* In2TeMoO8 (Cmmm, no. 65): MACE-MPA-0 (machine-learned potential) bulk modulus K 158 GPa
* lanthanum copper silicide (LaCu6Si2) (P4/mmm, no. 123): PET-OMAD-S (machine-learned potential) bulk modulus K 120 GPa
* radium calcium arsenide (RaCa2As2) (P-3m1, no. 164): PET-MAD-S 1.6 (machine-learned potential) bulk modulus K 39 GPa
* HfZrAuAg (P4mm): PET-OMAD-S (machine-learned potential) bulk modulus K 128 GPa
* lanthanum platinum aluminum silicide (La2PtAl6Si4) (R-3m, no. 166): PET-OMat-S (machine-learned potential) bulk modulus K 82 GPa
* Ni10AlGaAs2 (I4/mmm): DFT (PBEsol) bulk modulus K 194 GPa
* CoNi2 (C2/c): DFT (PBEsol) bulk modulus K 235 GPa
* CaBa2B2Se6 (C2/m, no. 12): PET-OMAD-S (machine-learned potential) bulk modulus K 34 GPa